ScBiRu2O6 [R3] was studied in r2SCAN+rVV10, where its magnetization M equals 0.20 μB/atom.
rhombohedral Sr6Co2Rh3O15 [R32] was studied in r2SCAN, where its magnetization M equals 0.12 μB/atom.
Within PBEsol, high-temperature V3O5 [C2/c] is found to have a magnetization M of 0.62 μB/atom.
monoclinic MoCrSb4 [P2/m] was studied in r2SCAN, where its magnetization M equals 0.00 μB/atom.
Within PBEsol, cubic Cr6FeNi [Pm-3] is found to have a magnetization M of 0.25 μB/atom.
Within r2SCAN, orthorhombic Ba2CoMnO5 [Ima2] is found to have a magnetization M of 0.00 μB/atom.
Within PBEsol, a sheet of NiCl2 is found to have a magnetization M of 0.67 μB/atom.
Within PBEsol, monoclinic Co9Ag2Cu [Pm] (under +4.5% shear between [100] and [010]) is found to have a magnetization M of 1.20 μB/atom.
Within PBE, hexagonal VMoS2Se2 [P-6m2] (at a pressure of 3 GPa) is found to have a magnetization M of 0.14 μB/atom.
trigonal VHf2S3Se3 [P3m1] was studied in vdW-DF-cx, where its magnetization M equals 0.12 μB/atom.
Within PBE, IrCo2Ni [P3m1] (+0.5% uniaxial strain along [1-100]) is found to have a magnetization M of 1.07 μB/atom.
Within r2SCAN, 1T-CrSe2 ((0001) biaxial strain, ε = +3%) is found to have a magnetization M of 0.78 μB/atom.
orthorhombic Fe3NiB4 [Imm2] (under uniaxial strain of -2% in the [001] direction) was studied in PBEsol, where its magnetization M equals 0.42 μB/atom.
Within LDA, rhombohedral MgCoO2 [R-3m] is found to have a magnetization M of 0.75 μB/atom.
Within HSE06, cubic Cs2MoHgF6 [Fm-3m] is found to have a magnetization M of 0.20 μB/atom.
Within TPSS, MnFe6Co [P4/mmm] (-1.5% biaxial strain in the (001) plane) is found to have a magnetization M of 2.01 μB/atom.